Computed values

## CaCuP (P63/mmc), (0001) surface, ending in half a plane of Ca over CuP
r2SCAN results
out-of-plane displacement of outer calcium atoms (positive away from the slab centre): -0.33 Å

## monoclinic BaB<sub>2</sub>Se<sub>4</sub> (Cc), point defect La<sub>Ba</sub>
r2SCAN+rVV10 with HSE06 band edges results
remark: further charges may be stable
number of unpaired electrons (q = +1): 0.00
number of unpaired electrons (q = 0): 1

## chalcopyrite MgSnAs<sub>2</sub> (110), terminated by MgSnAs<sub>2</sub> over MgSnAs<sub>2</sub>
r2SCAN+rVV10 results
azimuthally averaged tensile surface stress: 0.5 N/m

## cubic Ti<sub>4</sub>C<sub>3</sub>N (Pm-3m), dilute point defect O<sub>N</sub>
r2SCAN results
dissolution enthalpy under solute-saturated conditions: 0.04 eV
relaxation volume ΔV<sub>rel</sub>: 0.6 Å³ per solute atom